orthorhombic WNi$_4$Ru intermetallic (space group Cmmm, #65)
functional: DFT-r2SCAN
ħω_p (intraband, unscreened): 4.47 eV
smallest principal Drude plasma energy ħω_p: 4.13 eV
first (lowest) plasmon energy: 12.94 eV
−Re(ε)/Im(ε) at a wavelength of 633 nm: 0.30
solar absorptance of an opaque sample: 31 %
luminous transmittance of a 10 nm thick film: 13 %

rhombohedral Y$_2$Cu$_{12}$Al$_5$ intermetallic (space group R$\bar{3}$m, #166)
functional: DFT-r2SCAN
ħω_p (intraband, unscreened): 4.17 eV
smallest principal Drude plasma energy ħω_p: 3.87 eV
first (lowest) plasmon energy: 14.55 eV
−Re(ε)/Im(ε) at a wavelength of 633 nm: 0.93
solar absorptance of an opaque sample: 30 %
luminous transmittance of a 10 nm thick film: 35 %

cubic La$_7$Mg intermetallic (space group Fm$\bar{3}$m, #225)
functional: DFT-r2SCAN
ħω_p (intraband, unscreened): 2.91 eV
first (lowest) plasmon energy: 9.83 eV
−Re(ε)/Im(ε) at a wavelength of 633 nm: 0.92
solar absorptance of an opaque sample: 25 %
luminous transmittance of a 10 nm thick film: 20 %
average imaginary part of the interband relative permittivity (800–2500 nm): 71

Fe5Sn (space group P-3m1)
functional: DFT-r2SCAN
ħω_p (intraband, unscreened): 5.48 eV
smallest principal Drude plasma energy ħω_p: 5.17 eV
first (lowest) plasmon energy: 15.44 eV
−Re(ε)/Im(ε) at a wavelength of 633 nm: 0.26
solar absorptance of an opaque sample: 39 %
luminous transmittance of a 10 nm thick film: 29 %

tetragonal La$_2$Ir$_3$AgGa$_4$ intermetallic (space group P$\bar{4}$m2, #115)
functional: DFT-r2SCAN
ħω_p (intraband, unscreened): 3.84 eV
smallest principal Drude plasma energy ħω_p: 2.22 eV
first (lowest) plasmon energy: 13.60 eV
−Re(ε)/Im(ε) at a wavelength of 633 nm: 0.05
solar absorptance of an opaque sample: 39 %
luminous transmittance of a 10 nm thick film: 26 %

cubic Ti$_4$Zn$_2$O (titanium zinc oxide) (space group Fd$\bar{3}$m, #227)
functional: DFT-r2SCAN
ħω_p (intraband, unscreened): 1.38 eV
first (lowest) plasmon energy: 15.63 eV
solar absorptance of an opaque sample: 44 %
luminous transmittance of a 10 nm thick film: 20 %
average imaginary part of the interband relative permittivity (800–2500 nm): 35

monoclinic AgPdTe$_4$ (silver palladium telluride) (space group P2/m, #10)
functional: r2SCAN+rVV10
ħω_p (intraband, unscreened): 5.51 eV
smallest principal Drude plasma energy ħω_p: 3.59 eV
first (lowest) plasmon energy: 16.57 eV
−Re(ε)/Im(ε) at a wavelength of 633 nm: 0.91
solar absorptance of an opaque sample: 27 %
luminous transmittance of a 10 nm thick film: 23 %

monoclinic SnTaS$_4$ (tin tantalum sulfide) (space group C2/m, #12)
functional: r2SCAN+rVV10
ħω_p (intraband, unscreened): 3.03 eV
smallest principal Drude plasma energy ħω_p: 0.96 eV
first (lowest) plasmon energy: 19.61 eV
solar absorptance of an opaque sample: 64 %
luminous transmittance of a 10 nm thick film: 51 %
hyperbolic bandwidth: 0.45 eV

cubic CrMnFeSb (chromium manganese iron antimonide) (space group F$\bar{4}$3m, #216)
functional: DFT-r2SCAN
ħω_p (intraband, unscreened): 1.87 eV
first (lowest) plasmon energy: 19.17 eV
solar absorptance of an opaque sample: 51 %
luminous transmittance of a 10 nm thick film: 26 %
average imaginary part of the interband relative permittivity (800–2500 nm): 18

tetragonal Sr$_2$AgGa$_3$Al$_4$ intermetallic (space group P$\bar{4}$m2, #115)
functional: DFT-r2SCAN
ħω_p (intraband, unscreened): 4.11 eV
smallest principal Drude plasma energy ħω_p: 1.92 eV
first (lowest) plasmon energy: 12.83 eV
solar absorptance of an opaque sample: 41 %
luminous transmittance of a 10 nm thick film: 16 %
hyperbolic bandwidth: 0.23 eV

rhombohedral CuPd$_4$Se$_8$ (copper palladium selenide) (space group R$\bar{3}$m, #166)
functional: DFT-r2SCAN
ħω_p (intraband, unscreened): 3.02 eV
smallest principal Drude plasma energy ħω_p: 2.69 eV
first (lowest) plasmon energy: 19.14 eV
−Re(ε)/Im(ε) at a wavelength of 633 nm: 0.16
solar absorptance of an opaque sample: 44 %
luminous transmittance of a 10 nm thick film: 25 %

cubic CrMnCoGe (chromium manganese cobalt germanide) (space group F$\bar{4}$3m, #216)
functional: DFT-r2SCAN
ħω_p (intraband, unscreened): 2.68 eV
first (lowest) plasmon energy: 18.32 eV
solar absorptance of an opaque sample: 53 %
luminous transmittance of a 10 nm thick film: 18 %
average imaginary part of the interband relative permittivity (800–2500 nm): 13

Ti2Ge3Si (space group C2221)
functional: DFT-r2SCAN
ħω_p (intraband, unscreened): 5.01 eV
smallest principal Drude plasma energy ħω_p: 4.85 eV
first (lowest) plasmon energy: 18.78 eV
solar absorptance of an opaque sample: 44 %
luminous transmittance of a 10 nm thick film: 21 %
hyperbolic bandwidth: 0.00 eV

tetragonal YPd$_{14}$In intermetallic (space group P4/mmm, #123)
functional: DFT-r2SCAN
ħω_p (intraband, unscreened): 3.91 eV
smallest principal Drude plasma energy ħω_p: 3.41 eV
−Re(ε)/Im(ε) at a wavelength of 633 nm: 0.56
solar absorptance of an opaque sample: 33 %
luminous transmittance of a 10 nm thick film: 26 %
hyperbolic bandwidth: 0.00 eV

tetragonal Mg$_3$HfPd$_4$ intermetallic (space group I4/mmm, #139)
functional: DFT-r2SCAN
ħω_p (intraband, unscreened): 5.90 eV
smallest principal Drude plasma energy ħω_p: 5.81 eV
first (lowest) plasmon energy: 11.87 eV
−Re(ε)/Im(ε) at a wavelength of 633 nm: 0.63
solar absorptance of an opaque sample: 33 %
luminous transmittance of a 10 nm thick film: 42 %

LaRhIrGe2 (space group P4/nmm, No. 129)
functional: DFT-r2SCAN
ħω_p (intraband, unscreened): 3.85 eV
smallest principal Drude plasma energy ħω_p: 2.14 eV
first (lowest) plasmon energy: 15.73 eV
−Re(ε)/Im(ε) at a wavelength of 633 nm: 0.14
solar absorptance of an opaque sample: 43 %
luminous transmittance of a 10 nm thick film: 33 %

orthorhombic YGaAl intermetallic (space group Pnma, #62)
functional: DFT-r2SCAN
ħω_p (intraband, unscreened): 3.42 eV
smallest principal Drude plasma energy ħω_p: 2.98 eV
first (lowest) plasmon energy: 14.30 eV
solar absorptance of an opaque sample: 44 %
luminous transmittance of a 10 nm thick film: 21 %
hyperbolic bandwidth: 0.00 eV

rhombohedral Cu$_5$Ge$_2$ (copper germanide) (space group R$\bar{3}$m, #166)
functional: DFT-r2SCAN
ħω_p (intraband, unscreened): 7.53 eV
smallest principal Drude plasma energy ħω_p: 7.11 eV
first (lowest) plasmon energy: 2.34 eV
width of the transparent window on the high-energy side of the plasmon: 0.00 eV
−Re(ε)/Im(ε) at a wavelength of 633 nm: 3.1
solar absorptance of an opaque sample: 26 %

monoclinic Zr$_4$InN (zirconium indium nitride) (space group P2/m, #10)
functional: DFT-r2SCAN
ħω_p (intraband, unscreened): 2.25 eV
smallest principal Drude plasma energy ħω_p: 1.80 eV
−Re(ε)/Im(ε) at a wavelength of 633 nm: 0.03
solar absorptance of an opaque sample: 44 %
luminous transmittance of a 10 nm thick film: 26 %
average imaginary part of the interband relative permittivity (800–2500 nm): 39

cubic Y$_2$C (yttrium carbide) (space group Fd$\bar{3}$m, #227)
functional: DFT-r2SCAN
ħω_p (intraband, unscreened): 2.13 eV
first (lowest) plasmon energy: 12.57 eV
solar absorptance of an opaque sample: 62 %
luminous transmittance of a 10 nm thick film: 37 %
average imaginary part of the interband relative permittivity (800–2500 nm): 13

orthorhombic CaInGa$_3$ intermetallic (space group Pmn2$_1$, #31)
functional: DFT-r2SCAN
ħω_p (intraband, unscreened): 3.74 eV
smallest principal Drude plasma energy ħω_p: 3.25 eV
first (lowest) plasmon energy: 12.74 eV
−Re(ε)/Im(ε) at a wavelength of 633 nm: 0.21
solar absorptance of an opaque sample: 34 %
luminous transmittance of a 10 nm thick film: 12 %

monoclinic YMg$_3$Pt$_2$ intermetallic (space group C2/m, #12)
functional: DFT-r2SCAN
ħω_p (intraband, unscreened): 4.03 eV
smallest principal Drude plasma energy ħω_p: 3.06 eV
first (lowest) plasmon energy: 11.39 eV
−Re(ε)/Im(ε) at a wavelength of 633 nm: 0.62
solar absorptance of an opaque sample: 33 %
luminous transmittance of a 10 nm thick film: 33 %

Ta6RhAu (space group Pm-3)
functional: DFT-r2SCAN
ħω_p (intraband, unscreened): 3.16 eV
first (lowest) plasmon energy: 18.41 eV
−Re(ε)/Im(ε) at a wavelength of 633 nm: 0.03
solar absorptance of an opaque sample: 34 %
luminous transmittance of a 10 nm thick film: 12 %
average imaginary part of the interband relative permittivity (800–2500 nm): 59

tetragonal Sc$_3$Si$_2$ (scandium silicide) (space group P4/mbm, #127)
functional: DFT-r2SCAN
ħω_p (intraband, unscreened): 2.68 eV
smallest principal Drude plasma energy ħω_p: 2.27 eV
first (lowest) plasmon energy: 15.63 eV
solar absorptance of an opaque sample: 50 %
luminous transmittance of a 10 nm thick film: 24 %
hyperbolic bandwidth: 0.00 eV

tetragonal Ni$_2$PtZn intermetallic (space group I$\bar{4}$m2, #119)
functional: DFT-r2SCAN
ħω_p (intraband, unscreened): 5.51 eV
smallest principal Drude plasma energy ħω_p: 5.26 eV
−Re(ε)/Im(ε) at a wavelength of 633 nm: 0.41
solar absorptance of an opaque sample: 34 %
luminous transmittance of a 10 nm thick film: 19 %
hyperbolic bandwidth: 0.00 eV

tetragonal Sc$_3$Pd$_{12}$Sn intermetallic (space group P4/mmm, #123)
functional: DFT-r2SCAN
ħω_p (intraband, unscreened): 3.57 eV
smallest principal Drude plasma energy ħω_p: 3.08 eV
first (lowest) plasmon energy: 8.96 eV
solar absorptance of an opaque sample: 43 %
luminous transmittance of a 10 nm thick film: 13 %
hyperbolic bandwidth: 0.00 eV

YAg6O8Cl (space group Fm-3m)
functional: DFT-r2SCAN
ħω_p (intraband, unscreened): 2.25 eV
first (lowest) plasmon energy: 3.73 eV
width of the transparent window on the high-energy side of the plasmon: 0.00 eV
solar absorptance of an opaque sample: 70 %
luminous transmittance of a 10 nm thick film: 56 %
average imaginary part of the interband relative permittivity (800–2500 nm): 4.1

monoclinic Sr$_2$Mg$_2$Ga intermetallic (space group C2/c, #15)
functional: DFT-r2SCAN
ħω_p (intraband, unscreened): 2.58 eV
smallest principal Drude plasma energy ħω_p: 1.96 eV
first (lowest) plasmon energy: 9.99 eV
−Re(ε)/Im(ε) at a wavelength of 633 nm: 0.56
solar absorptance of an opaque sample: 37 %
luminous transmittance of a 10 nm thick film: 30 %

tetragonal YPd$_5$Ga intermetallic (space group P4/mmm, #123)
functional: DFT-r2SCAN
ħω_p (intraband, unscreened): 4.31 eV
first (lowest) plasmon energy: 8.80 eV
solar absorptance of an opaque sample: 48 %
luminous transmittance of a 10 nm thick film: 19 %
hyperbolic bandwidth: 0.00 eV
average imaginary part of the interband relative permittivity (800–2500 nm): 19

tetragonal FeNiRh intermetallic (space group I4mm, #107)
functional: DFT-r2SCAN
ħω_p (intraband, unscreened): 5.24 eV
smallest principal Drude plasma energy ħω_p: 5.13 eV
−Re(ε)/Im(ε) at a wavelength of 633 nm: 0.22
solar absorptance of an opaque sample: 36 %
luminous transmittance of a 10 nm thick film: 16 %
hyperbolic bandwidth: 0.00 eV

orthorhombic LaNiZn$_2$Ga intermetallic (space group Imm2, #44)
functional: DFT-r2SCAN
ħω_p (intraband, unscreened): 4.67 eV
smallest principal Drude plasma energy ħω_p: 3.56 eV
first (lowest) plasmon energy: 13.11 eV
−Re(ε)/Im(ε) at a wavelength of 633 nm: 0.35
solar absorptance of an opaque sample: 35 %
luminous transmittance of a 10 nm thick film: 30 %

hexagonal MnCo$_3$ intermetallic (space group P$\bar{6}$m2, #187)
functional: DFT-r2SCAN
ħω_p (intraband, unscreened): 5.81 eV
smallest principal Drude plasma energy ħω_p: 5.41 eV
first (lowest) plasmon energy: 9.87 eV
−Re(ε)/Im(ε) at a wavelength of 633 nm: 0.30
solar absorptance of an opaque sample: 34 %
luminous transmittance of a 10 nm thick film: 18 %